## perovskite SrTiO3 with 1 La for Sr and 1 Al for Ti in 4 formula units, lowest arrangement found, (001) film at +3% biaxial strain, space group P1, pseudocubic axes a ≤ b
PBEsol on r²SCAN+rVV10 geometries results
remark: not checked against measurements; for one orientation of the dopants
average BEC of Sr along a: 2.60 e
average Born effective charge of Sr along the b axis: 2.61 e
average Born effective charge of Sr along the c axis: 2.56 e
average BEC of La along a: 4.28 e
average Born effective charge of La along the b axis: 4.29 e
average Born effective charge of La along the c axis: 4.08 e

## Sn(tBu)(NMe2)3 adsorbed on bare Cu(111), coverage 0.67 per nm², reacted: split into SnC8H21N2 (on Cu) and C2H6N (on Cu), 1 Sn-N and 1 C-H bonds opened and 1 N-H bond formed
rev-vdW-DF2 results
remark: the same calculation in r2SCAN+rVV10 missed its lab check; other products may be lower
adsorption energy with surface reaction, referenced to the gas-phase molecule (exothermic negative): -2.35 eV

## gas-phase electron-impact dissociative ionization e + RhH(CO) → RhH⁺ + CO + 2e
ωB97M-V//ωB97X-D3(BJ) results
remark: not checked against measurements; unsure, as CCSD(T) disagrees
minimum energy thermochemically required for the reaction at 0 K: 10.06 eV

## wurtzite AlN with Mg on 12.5% of the cation sites and Zr on 12.5% of the cation sites, with the dopants filling whole columns along c, stress-free, Al36Mg6Zr6N48 cell
r²SCAN+rVV10 results
effective coordination number (ECN) of Al: 4.0
mean bond distance of Al to its bonded neighbours: 1.898 angstrom
effective coordination number (ECN) of Zr: 4.1
mean bond distance of Zr to its bonded neighbours: 2.078 angstrom
effective coordination number (ECN) of Mg: 3.9
mean bond distance of Mg to its bonded neighbours: 2.065 angstrom

## Cl in place of one Co atom 2.1 Å below the Al/Co-terminated CoAl(110) surface, Cl relaxes off the site
rev-vdW-DF2 results
remark: this method missed its lab check on pure metals
formation energy of substitutional Cl on the Co site, with μ_Cl from gas-phase HCl − ½ H2 and μ_Co from ferromagnetic bulk Co: 3.42 eV
E_seg (vs. equivalent site 4.1 Å deep, negative when this site is preferred): -1.36 eV

## reaction TeOCl2(g) + e⁻ → TeOCl⁺(g) + Cl⁻(g) + e⁻
PBE0-D3(BJ)//ωB97X-D3(BJ) results
remark: not checked against measurements
minimum energy thermochemically required for the reaction at 0 K: 8.34 eV

## amorphous InGaZnO4 generated with a cooling rate of 3 K/ps, O atom (bonded to 2 In and 1 Ga at 1.84 to 2.13 Å), defect-free, melt-quenched sample 7
r²SCAN with semicore states results
remark: such values missed their lab check; a learned potential made the glass
¹⁷O quadrupole coupling constant (C_Q): 5.13 MHz

## a free-standing (101) film of 6 cation layers cut from tetragonal (P42/nmc) ZrO2, indexed on a 3.6 × 3.6 × 5.2 Å cell, bare, doped with 1 Ge for Zr per 45 Å² cell, dopants in the second cation layer
r²SCAN+rVV10 results
remark: this method missed its lab check
segregation energy from the film's middle (negative if favorable): -0.080 eV per Ge

## formation of cyclo[CCCH2CH2CCCHCH]* and H* from cyclo[CCCH2CH2CCCH2CH]* on the Ru(0001) facet
RPBE//rev-vdW-DF2 results
Ea from the adsorbed reactant: 0.79 eV

## gaseous [LiCl]2, name: lithium chloride dimer
ωB97M-V//ωB97X-D3(BJ) results
remark: not checked against measurements; the ion is at best metastable
AEA (anion rearranges): -0.01 eV
vertical detachment energy of the isomerized anion: 1.24 eV

## gaseous AsH3, name: arsine
CCSD(T)//ωB97X-D3(BJ) results
vertical IE: 10.41 eV
adiabatic ionisation energy: 9.70 eV

## a shorted capacitor of polar (Pca21) ZrO2 (111) between Ni(111) electrodes, 6 cation planes thick, fcc Ni strained to fit the film, abrupt single-domain model, polarization counted from cubic fluorite
r²SCAN+rVV10 results
remark: this method missed its lab check; includes any change in the interface's bonding
change in electron Schottky barrier height on polarization reversal (P away from minus toward the electrode): -0.11 eV
thick-film-scaled ΔΦB for electrons (P away from electrode − P toward electrode): -0.11 eV
effective charge-screening length l_eff: -0.015 angstrom

## Pca2_1 ZrO2:(Y,Sc) with 6.25% Y and 6.25% Sc on the cation sublattice and 3.12% charge-compensating V_O on the O sublattice, no applied stress, random alloy modelled by one Zr28Y2Sc2O62 SQS, single-domain, axis convention: 1 the longest axis, 3 parallel to P on the fluorite-referenced branch
hybrid DFT (HSE06) results
remark: not checked against measurements; a more distorted form of the stress-free polar phase is lower
elastic modulus C44: 73 GPa
elastic modulus C55: 61 GPa
elastic modulus C66: 95 GPa

## thermal atomic layer deposition of IrAl by sequential pulses of IrF6 and AlH3(N(CH3)3) on the Al/Ir-terminated IrAl(110) surface, doses: 10 Pa for 2 s then 100 Pa for 10 s, with 5 s purges
a mean-field microkinetic model on optB88-vdW//rev-vdW-DF2 (worse than guessing on published processes) results
remark: this model missed its lab check; some by-products' volatility is assumed; saturation is unsure, as dense layers rebuild the surface; no growth of IrAl, with solid AlF3 favoured; that may be false, as this functional puts deposition too far uphill; the co-reactant alone keeps depositing its own metal
net Al deposition per ALD cycle at 200 °C: 0.00 atoms/nm²
net Ir deposition per ALD cycle at 200 °C: 0.00 atoms/nm²
net Al deposition per ALD cycle at 300 °C: 0.00 atoms/nm²
net Ir deposition per ALD cycle at 300 °C: 0.00 atoms/nm²

## m-ZrO2(010) with TiN(001) top and bottom electrodes and 5.5 additional O atoms per nm², O atom (bonded to 4 Zr at 2.13 to 2.34 Å; 4.5 Å into the monoclinic ZrO2(010) from the electrode's outer plane) in a stack
r²SCAN ΔSCF results
remark: atoms' shifts narrowly missed their lab check; one small model of the interface; the oxide's binding energies are probably too high
O 1s core-electron binding energy (CEBE) from the Fermi level, with one-line calibration to experiment: 530.84 eV

## PF3 adsorbed on Mo/N-terminated β-Mo2N(001)
RPBE//rev-vdW-DF2 results
remark: the same calculation in rev-vdW-DF2 missed its lab check on binding energies; some starts fell apart, so it may be short-lived
harmonic Gibbs free energy of adsorption at 10 Pa and 200 °C: 0.48 eV
harmonic Gibbs free energy of adsorption at 10 Pa and 300 °C: 0.73 eV
harmonic Gibbs free energy of adsorption at 10 Pa and 400 °C: 0.97 eV

## a-InGaZnO (In:Ga:Zn = 1:2:1), O atom (bonded to 1 In and 2 Ga; 1.82 Å from the defect) at interstitial H (charge -1; as a hydroxyl; nearest metals Ga at 2.5 Å, Ga at 2.6 Å, Zn at 2.6 Å, In at 2.8 Å and Ga at 2.8 Å)
DFT (r2SCAN) results
remark: not checked against measurements; a learned potential made the glass; it may ionize in a larger cell; metals trap two of the electrons, and in HSE06 such forms are almost never as stable as charge +1; without the cell's charged background, about 0.2 eV higher per unit of positive charge; with the core hole its sign may differ
initial-state O 1s core-level binding energy shift relative to the O average in the defect-free film: 0.09 eV
change in the atom's initial-state O 1s binding energy on introducing the defect: 0.22 eV

## aluminum (Fm-3m), sheared along [11-2] on the (111) plane with hydrostatic pressure held at 4 GPa, remaining stresses relaxed, stress and strain referenced to the hydrostatically compressed crystal
DFT (r2SCAN) results
remark: not checked against measurements; approximate; only a few wavevectors were tested
soft-phonon-limited theoretical strength (true stress): 4.56 GPa
shear strain (engineering) at the first loss of stability: 15.5 %

## reactant complex of the gas-phase abstraction Ru(EtCp)(dmpd) + CH3 → Ru(cyclo[C(CHCH3)CHCHCHCH])(dmpd) + CH4, doublet; dmpd: 2,4-dimethylpentadienyl
ωB97X-D3(BJ) results
entropy change from the isolated reactants at 298 K and 1 bar: -107.7 J/(mol K)
net charge of the first reactant fragment from Hirshfeld population analysis: 0.01 e
integrated spin density on the atoms of reactant 1: 0.02

## Cl-substituted hydroxylated hexagonal La2O3(0001) (rearranged OH termination, 2.5 OH replaced per nm²), 1.20 nm² surface cell
r²SCAN+rVV10 results
remark: from a provisional projection
mean ICOHP per Cl-La bond, added Cl with 3 La neighbors: -2.01 eV
ICOBI bond index of the Cl–La bonds, averaged over added Cl with La coordination number 3: 0.32

## otherwise clean 1 ML Ge/Si(001)-(2×1), reaction PH2* → PH* + H* (decomposition of an adsorbed fragment; the group's H moves to a surface Ge atom that is two bonds from its site, and its P atom bonds to a surface Ge atom that is two bonds from its site) at the two atoms of one dimer (Ge-PH2 and Ge-H), 2.36 nm² surface cell
rev-vdW-DF2//r²SCAN+rVV10 results
remark: r2SCAN+rVV10 missed its lab check on barriers; a spin crossing wasn't calculated; a state with two lone dangling bonds may have a lower, spin-polarized form
activation energy: 1.31 eV
activation energy of the reverse reaction: 0.66 eV

## Cu in place of one Ni atom in the top plane of the ferromagnetic Ni(111) surface
BEEF-vdW on rescaled rev-vdW-DF2 geometries results
remark: the same calculation in rev-vdW-DF2 missed its lab check on pure metals
formation energy of substitutional Cu on the Ni site, referenced to solid Cu and ferromagnetic solid Ni: -0.09 eV
E_seg (vs. equivalent site 4.0 Å deep, negative when this site is preferred): -0.27 eV

## the gas-phase reaction SnCl3(OiPr) → SnHCl3 + Me2CO
transition-state theory on PBE0-D3(BJ) results
remark: not checked against measurements
log10 k∞ (s⁻¹) at 200 °C: -6.9
log10 k∞ (s⁻¹) at 300 °C: -3.4
log10 k∞ (s⁻¹) at 400 °C: -0.9

## ZrO2:Ca (3.12 cat%) in the monoclinic P21/c phase with compensating V_O on 1.56% of sites, coherent with the (111) plane of the polar phase at +2% biaxial strain, in its own most stable orientation, one SQS supercell (Zr31CaO63)
DFT (r2SCAN) results
remark: not checked against measurements
mean strain-clamped static permittivity, electronic plus ionic: 21.4
static relative permittivity perpendicular to the film plane, strain held fixed, long axis inclined about 55° and twofold axis about 55° to the normal, the normal within the obtuse monoclinic angle: 22.4
orientationally averaged ε∞: 4.93
lowest eigenvalue of the clamped static dielectric tensor: 18.0
middle eigenvalue of the static dielectric tensor at fixed strain: 22.8
ε_max^S (static, largest principal value): 23.3